Calculated properties

At the DFT (r2SCAN) level, triclinic Zr3YF15 in P-1 shows a m_h* (∥ b) of 8.1 mₑ.
According to DFT (r2SCAN), tetragonal Ag3CoY4 in P4/mmm has a magnetic moment at the Co site of 1.60 Bohr magnetons.